First-principles data

Ba2LaMnTe5 (Cmc21, No. 36); r2SCAN+rVV10; K/μ 1.99; longitudinal wave velocity 3.11 km/s; transverse elastic wave velocity vt 1.70 km/s; average sound speed v_avg 1.90 km/s; Debye temperature 171 K; κph,min 0.33 W/(m·K)
GdUTe4 (Imm2, No. 44); r2SCAN+rVV10; average volume per atom 30.8 Å³/atom
SrTiGe3 (P63/mmc); r2SCAN; E_f -0.53 eV/atom
Bi3ScO6 (R-3, No. 148); r2SCAN; number of electrons in occupied 2p states per O atom 5.0; centroid of the occupied O 2p PDOS (E_VBM = 0) -2.54 eV
BaSc2S4 (Cmcm, No. 63); r2SCAN; average volume per atom 22.9 Å³/atom
K2Ce2NpS6 (C2/m); r2SCAN+rVV10; shear modulus 20.7 GPa; Young's modulus E 51.5 GPa; Poisson ratio 0.25; D_calc 4.01 g/cm^3; bulk modulus of elasticity 31.7 GPa; universal anisotropy 0.94
FrRbSO4 (P3m1, No. 156); r2SCAN shifted to the HSE06 gap; photon energy hν at the 1 per micron onset of direct absorption 7.97 eV; calculated blueshift of the absorption onset from the bandgap 1.61 eV; photon energy hν at the 10 per micron onset of direct absorption 8.25 eV; direct absorption coefficient at 589 nm 0.00 per μm; ideal solar conversion efficiency of a 0.5 micron thick PV cell without phonon-assisted absorption 0.0 %
VCrFe6 (Pm-3, No. 200); r2SCAN; R at λ = 450 nm 54 %; R at λ = 550 nm 62 %; R at λ = 633 nm 62 %; R at λ = 650 nm 61 %
ZrPN3 (C2/c, No. 15); r2SCAN; energy spacing of the two uppermost valence bands 0.13 eV
Ag8Zn (I4/mmm, No. 139); r2SCAN; main component Vzz of the EFG tensor at Zn -0.03 ×10²¹ V/m²
SrPdVO5 (P-1, No. 2); r2SCAN; highest spin moment in any atom-centred sphere 0.59 μ_B; energy change from the most favourable altermagnetic order to the most favourable competing order -145 meV per magnetic atom
Sr6As3N (P21/c, No. 14); r2SCAN+rVV10; minimum strontium–nitrogen bond distance d_min 2.61 Å; minimum strontium–arsenic bond distance d_min 3.00 Å
K2Pu3O8(SeO3)2 (P-1, No. 2); r2SCAN+U; main component Vzz of the EFG tensor at K -1.16 ×10²¹ V/m²; EFG asymmetry parameter η at the K site 0.33; magnitude of the K quadrupole coupling constant 1.69 MHz; highest zero-field quadrupole resonance frequency of the K nuclei 0.862 MHz; main component Vzz of the EFG tensor at Se -35.0 ×10²¹ V/m²; EFG asymmetry parameter η at the Se site 0.07
NaV2O6H (C2/c, No. 15); r2SCAN; minimum oxygen–hydrogen bond distance d_min 1.20 Å; minimum vanadium–oxygen bond distance d_min 1.61 Å; minimum sodium–oxygen bond distance d_min 2.26 Å
HgRuF6 (P-1, No. 2); r2SCAN; electron effective mass for density of states calculations 1.8 mₑ; effective DOS Nc (T = 300 K) 6e+19 per cm³; E(next same-spin CB) − E(lowest CB) 0.30 eV; exchange splitting between the conduction band minima of the two spin channels 0.97 eV; mh* 6.2 mₑ; density of states effective mass of holes 5.3 mₑ
TiNbB2 (Amm2, No. 38); r2SCAN; E_f -0.88 eV/atom
RbHgRhCl6 (P312, No. 149); r2SCAN with spin–orbit coupling; spin-orbit-induced spin splitting in the valence band 11 meV; k-linear spin-splitting coefficient of the valence band 0.07 eV Å; spin-orbit-induced spin splitting in the conduction band 3 meV
Zn2InTaN4 (Pmn21, No. 31); r2SCAN; number of electrons in occupied 5d states per Ta atom 2.8; centroid of the occupied Ta 5d PDOS (E_VBM = 0) -3.09 eV; number of electrons in occupied 2p states per N atom 4.4; centroid of the occupied N 2p PDOS (E_VBM = 0) -2.43 eV
MnSO4 (Cmcm); r2SCAN+U; calculated VBM–CBM gap 4.85 eV
titanium digermanide (Cmcm, No. 63); r2SCAN; E_f -0.40 eV/atom
Ca2IrZn6 (P-3m1, No. 164); r2SCAN; R at λ = 450 nm 60 %; R at λ = 550 nm 64 %; R at λ = 633 nm 65 %; R at λ = 650 nm 65 %
Sr2Cu3AgP4 (P-4m2, No. 115); r2SCAN; intraband plasma frequency 4.26 eV; Fermi velocity vF (rms) 5.68 ×10⁵ m/s; product of resistivity and mean free path 17.0 ×10⁻¹⁶ Ω m²; plasma frequency along the direction where it is lowest 2.29 eV; maximum plasma frequency 4.96 eV; ρ0λ along the best axis 12.7 ×10⁻¹⁶ Ω m²
C12H12Cl2N2O4S (P-1, No. 2); r2SCAN+rVV10; me* 8.60 mₑ
Sr2Fe2O5 (Ima2); HSE06; highest Fe on-site moment magnitude within atom-centered spheres 3.95 μ_B; highest O on-site moment magnitude within atom-centered spheres 0.12 μ_B; vs experiment: Sr2Fe2O5 (Pnma): ordered moment 4.5 μB (for Fe, 77 K)
La3Ni2Ge3 (Cmcm, No. 63); r2SCAN; Im ε_inter at ħω = 3 eV 13; Im ε_inter at ħω = 5 eV 9.2
FrRh(SO4)2 (P-1, No. 2); r2SCAN; me* 5.10 mₑ
Ca2Ag2In3 (C2/m, No. 12); r2SCAN; main component Vzz of the EFG tensor at Ca -0.81 ×10²¹ V/m²; EFG asymmetry parameter η at the Ca site 0.55; magnitude of the Ca quadrupole coupling constant 0.801 MHz; highest zero-field quadrupole resonance frequency of the Ca nuclei 0.166 MHz; main component Vzz of the EFG tensor at Ag 5.36 ×10²¹ V/m²; EFG asymmetry parameter η at the Ag site 0.32
La3Zn9Ga2 (Immm, No. 71); r2SCAN; E_f -0.38 eV/atom
Sn5GeSe6 (C2/m, No. 12); r2SCAN+rVV10; shear modulus 33.2 GPa; Young's modulus E 83.0 GPa; Poisson ratio 0.25; D_calc 6.06 g/cm^3; bulk modulus of elasticity 55.7 GPa; universal anisotropy 2.2
C12H14CoN4O6 (P-1, No. 2); r2SCAN+rVV10; K/μ 2.05; longitudinal wave velocity 4.08 km/s; transverse elastic wave velocity vt 2.22 km/s; average sound speed v_avg 2.47 km/s; Debye temperature 352 K; κph,min 1.1 W/(m·K)
MoRh2Zn (P4/mmm); r2SCAN; intraband plasma frequency 6.42 eV; Fermi velocity vF (rms) 6.27 ×10⁵ m/s; product of resistivity and mean free path 7.77 ×10⁻¹⁶ Ω m²; plasma frequency along the direction where it is lowest 6.04 eV; maximum plasma frequency 6.60 eV; ρ0λ along the best axis 7.25 ×10⁻¹⁶ Ω m²
orthorhombic ZnSb (Pbca); r2SCAN+rVV10; main component Vzz of the EFG tensor at Zn 5.51 ×10²¹ V/m²; EFG asymmetry parameter η at the Zn site 0.51; magnitude of the Zn quadrupole coupling constant 16.3 MHz; highest zero-field quadrupole resonance frequency of the Zn nuclei 4.67 MHz; main component Vzz of the EFG tensor at Sb 27.8 ×10²¹ V/m²; EFG asymmetry parameter η at the Sb site 0.60